{"compound": "magnesium- and titanium-codoped wurtzite AlN, with 8.33% and 8.33% of cation sites occupied, respectively", "system": "(0001)-oriented film at +1% biaxial strain, single Al40Mg4Ti4N48 special quasirandom structure", "method": "r2SCAN+rVV10", "remark": "this method missed its lab check", "εxx^∞ (x ⊥ c)": 4.61, "ε∞,∥": 4.92}
{"compound": "indium- and yttrium-codoped wurtzite AlN, with 12.5% and 12.5% of cation sites occupied, respectively", "system": "unstressed, disorder represented by a single Al36In6Y6N48 quasirandom cell", "method": "DFT (LDA)", "remark": "the same calculation in r2SCAN+rVV10 missed its lab check", "εxx^∞ (x ⊥ c)": 5.24, "ε∞,∥": 5.44}
{"compound": "wurtzite Al0.75Sc0.25N with C on 2.08% of the anion sites and O on 2.08% of the anion sites", "system": "stress-free, one quasi-random Al36Sc12CN46O cell", "method": "DFT (r2SCAN)", "remark": "the same calculation in r2SCAN+rVV10 missed its lab check", "εxx^∞ (x ⊥ c)": 4.79, "ε∞,∥": 5.10}
{"compound": "wurtzite Al0.75Sc0.25N with B on 2.08% of the cation sites", "system": "stress-free, one quasi-random Al35Sc12BN48 cell", "method": "hybrid DFT (HSE06)", "remark": "the same calculation in r2SCAN+rVV10 missed its lab check", "εxx^∞ (x ⊥ c)": 4.63, "ε∞,∥": 4.83}
{"compound": "magnesium- and zirconium-codoped wurtzite GaN, with 8.33% and 8.33% of cation sites occupied, respectively", "system": "unstressed, disorder represented by a single Ga40Mg4Zr4N48 quasirandom cell", "method": "DFT (LDA)", "remark": "the same calculation in r2SCAN+rVV10 missed its lab check", "εxx^∞ (x ⊥ c)": 5.94, "ε∞,∥": 6.14}
{"compound": "wurtzite GaN with Ca on 8.33% of the cation sites and Hf on 8.33% of the cation sites", "system": "(0001) film at 0% biaxial strain, one quasi-random Ga40Ca4Hf4N48 cell", "method": "r2SCAN+rVV10", "remark": "this method missed its lab check", "εxx^∞ (x ⊥ c)": 5.64, "ε∞,∥": 5.82}
{"compound": "B4-type AlN with 16.7% of its cation sites occupied by Sc, columnar dopant ordering along the c axis", "system": "supercell of Al40Sc8N48, σij = 0 for all components", "method": "DFT (r2SCAN)", "remark": "the same calculation in r2SCAN+rVV10 missed its lab check", "εxx^∞ (x ⊥ c)": 4.59, "ε∞,∥": 4.77}
{"compound": "boron-doped wurtzite AlN (16.7% of cation sites)", "system": "(0001)-oriented film at -1% biaxial strain, single Al40B8N48 special quasirandom structure", "method": "DFT (PBEsol)", "remark": "the same calculation in r2SCAN+rVV10 missed its lab check", "εxx^∞ (x ⊥ c)": 4.66, "ε∞,∥": 4.92}
{"compound": "wurtzite AlN with Zn on 16.7% of the cation sites and Zr on 16.7% of the cation sites", "system": "(0001) film at -3% biaxial strain, one quasi-random Al32Zn8Zr8N48 cell", "method": "DFT (LDA)", "remark": "the same calculation in r2SCAN+rVV10 missed its lab check", "εxx^∞ (x ⊥ c)": 5.72, "ε∞,∥": 5.96}
{"compound": "wurtzite Al0.75Sc0.25N co-doped with Zn on 2.08% of cation sites and O on 2.08% of anion sites", "system": "unstressed, disorder represented by a single Al35Sc12ZnN47O quasirandom cell", "method": "r2SCAN+rVV10", "remark": "this method missed its lab check", "εxx^∞ (x ⊥ c)": 4.80, "ε∞,∥": 4.99}
{"compound": "magnesium- and titanium-codoped wurtzite AlN, with 8.33% and 8.33% of cation sites occupied, respectively", "system": "unstressed, disorder represented by a single Al40Mg4Ti4N48 quasirandom cell", "method": "hybrid DFT (HSE06)", "remark": "the same calculation in r2SCAN+rVV10 missed its lab check", "εxx^∞ (x ⊥ c)": 4.43, "ε∞,∥": 4.71}
{"compound": "zinc- and titanium-codoped wurtzite AlN, with 16.7% and 16.7% of cation sites occupied, respectively", "system": "(0001)-oriented film at +3% biaxial strain, single Al32Zn8Ti8N48 special quasirandom structure", "method": "r2SCAN+rVV10", "remark": "this method missed its lab check", "εxx^∞ (x ⊥ c)": 5.36, "ε∞,∥": 5.70}
{"compound": "cation-deficient wurtzite Al0.75Sc0.25N with 2.08% of cation sites vacant to compensate Si on 6.25% of cation sites", "system": "unstressed, disorder represented by a single Al32Sc12Si3N48 quasirandom cell", "method": "DFT (PBEsol)", "remark": "the same calculation in r2SCAN+rVV10 missed its lab check", "εxx^∞ (x ⊥ c)": 5.21, "ε∞,∥": 5.49}
{"compound": "lanthanum-doped wurtzite AlN (8.33% of cation sites)", "system": "(0001)-oriented film at 0% biaxial strain, single Al44La4N48 special quasirandom structure", "method": "DFT (PBEsol)", "remark": "the same calculation in r2SCAN+rVV10 missed its lab check", "εxx^∞ (x ⊥ c)": 5.10, "ε∞,∥": 5.28}
{"compound": "scandium-doped wurtzite GaN (50% of cation sites)", "system": "(0001)-oriented film at +3% biaxial strain, single Ga24Sc24N48 special quasirandom structure", "method": "DFT (LDA)", "remark": "the same calculation in r2SCAN+rVV10 missed its lab check", "εxx^∞ (x ⊥ c)": 6.63, "ε∞,∥": 7.10}
{"compound": "scandium-doped wurtzite AlN (25% of cation sites)", "system": "(0001)-oriented film at -3% biaxial strain, single Al36Sc12N48 special quasirandom structure", "method": "r2SCAN+rVV10", "remark": "this method missed its lab check", "εxx^∞ (x ⊥ c)": 4.77, "ε∞,∥": 4.97}
{"compound": "wurtzite AlN with Ca on 16.7% of the cation sites and Ge on 16.7% of the cation sites", "system": "stress-free, one quasi-random Al32Ca8Ge8N48 cell", "method": "hybrid DFT (HSE06)", "remark": "the same calculation in r2SCAN+rVV10 missed its lab check", "εxx^∞ (x ⊥ c)": 4.51, "ε∞,∥": 4.62}
{"compound": "wurtzite GaN with Mg on 8.33% of the cation sites and Hf on 8.33% of the cation sites", "system": "(0001) film at -2% biaxial strain, one quasi-random Ga40Mg4Hf4N48 cell", "method": "r2SCAN+rVV10", "remark": "this method missed its lab check", "εxx^∞ (x ⊥ c)": 5.40, "ε∞,∥": 5.70}
{"compound": "boron-doped wurtzite Al0.67Sc0.33N (16.7% of cation sites)", "system": "(0001)-oriented film at +2% biaxial strain, single Al24Sc16B8N48 special quasirandom structure", "method": "r2SCAN+rVV10", "remark": "this method missed its lab check", "εxx^∞ (x ⊥ c)": 5.30, "ε∞,∥": 5.45}
{"compound": "gallium-doped wurtzite Al0.75Sc0.25N (8.33% of cation sites)", "system": "(0001)-oriented film at +3% biaxial strain, single Al32Sc12Ga4N48 special quasirandom structure", "method": "DFT (PBEsol)", "remark": "the same calculation in r2SCAN+rVV10 missed its lab check", "εxx^∞ (x ⊥ c)": 5.39, "ε∞,∥": 5.72}
{"compound": "calcium- and hafnium-codoped wurtzite AlN, with 8.33% and 8.33% of cation sites occupied, respectively", "system": "(0001)-oriented film at -1% biaxial strain, single Al40Ca4Hf4N48 special quasirandom structure", "method": "DFT (PBEsol)", "remark": "the same calculation in r2SCAN+rVV10 missed its lab check", "εxx^∞ (x ⊥ c)": 5.00, "ε∞,∥": 5.28}
{"compound": "wurtzite AlN with Gd on 16.7% of the cation sites", "system": "stress-free, one quasi-random Al40Gd8N48 cell", "method": "r2SCAN+rVV10", "remark": "this method missed its lab check", "εxx^∞ (x ⊥ c)": 4.85, "ε∞,∥": 4.97}
{"compound": "La-substituted wurtzite AlN (25% of all cation sites) with substitution limited to every second c-plane cation layer", "system": "supercell of Al36La12N48, σij = 0 for all components", "method": "r2SCAN+rVV10", "remark": "this method missed its lab check", "εxx^∞ (x ⊥ c)": 5.85, "ε∞,∥": 5.43}
{"compound": "beryllium- and hafnium-codoped wurtzite GaN, with 25% and 25% of cation sites occupied, respectively", "system": "unstressed, disorder represented by a single Ga24Be12Hf12N48 quasirandom cell", "method": "r2SCAN+rVV10", "remark": "this method missed its lab check", "εxx^∞ (x ⊥ c)": 5.86, "ε∞,∥": 6.05}
{"compound": "lanthanum-doped wurtzite GaN (8.33% of cation sites)", "system": "(0001)-oriented film at +2% biaxial strain, single Ga44La4N48 special quasirandom structure", "method": "DFT (r2SCAN)", "remark": "the same calculation in r2SCAN+rVV10 missed its lab check", "εxx^∞ (x ⊥ c)": 5.98, "ε∞,∥": 5.96}
{"compound": "wurtzite GaN with B on 4.17% of the cation sites", "system": "(0001) film at -2% biaxial strain, one quasi-random Ga46B2N48 cell", "method": "DFT (PBEsol)", "remark": "the same calculation in r2SCAN+rVV10 missed its lab check", "εxx^∞ (x ⊥ c)": 5.66, "ε∞,∥": 6.04}
{"compound": "calcium- and zirconium-codoped wurtzite GaN, with 16.7% and 16.7% of cation sites occupied, respectively", "system": "unstressed, disorder represented by a single Ga32Ca8Zr8N48 quasirandom cell", "method": "r2SCAN+rVV10", "remark": "this method missed its lab check", "εxx^∞ (x ⊥ c)": 5.96, "ε∞,∥": 6.06}
{"compound": "calcium- and zirconium-codoped wurtzite GaN, with 4.17% and 4.17% of cation sites occupied, respectively", "system": "unstressed, disorder represented by a single Ga44Ca2Zr2N48 quasirandom cell", "method": "hybrid DFT (HSE06)", "remark": "the same calculation in r2SCAN+rVV10 missed its lab check", "εxx^∞ (x ⊥ c)": 5.21, "ε∞,∥": 5.36}
{"compound": "calcium- and zirconium-codoped wurtzite AlN, with 16.7% and 16.7% of cation sites occupied, respectively", "system": "(0001)-oriented film at +2% biaxial strain, single Al32Ca8Zr8N48 special quasirandom structure", "method": "DFT (LDA)", "remark": "the same calculation in r2SCAN+rVV10 missed its lab check", "εxx^∞ (x ⊥ c)": 5.59, "ε∞,∥": 5.82}
{"compound": "indium-doped wurtzite GaN (8.33% of cation sites)", "system": "(0001)-oriented film at +2% biaxial strain, single Ga44In4N48 special quasirandom structure", "method": "DFT (PBEsol)", "remark": "the same calculation in r2SCAN+rVV10 missed its lab check", "εxx^∞ (x ⊥ c)": 6.29, "ε∞,∥": 6.34}
{"compound": "lanthanum-doped wurtzite Al0.75Sc0.25N (16.7% of cation sites)", "system": "(0001)-oriented film at 0% biaxial strain, single Al28Sc12La8N48 special quasirandom structure", "method": "DFT (PBEsol)", "remark": "the same calculation in r2SCAN+rVV10 missed its lab check", "εxx^∞ (x ⊥ c)": 6.25, "ε∞,∥": 6.39}
{"compound": "zinc- and silicon-codoped wurtzite Al0.75Sc0.25N, with 4.17% and 4.17% of cation sites occupied, respectively", "system": "unstressed, disorder represented by a single Al32Sc12Si2Zn2N48 quasirandom cell", "method": "hybrid DFT (HSE06)", "remark": "the same calculation in r2SCAN+rVV10 missed its lab check", "εxx^∞ (x ⊥ c)": 4.66, "ε∞,∥": 4.86}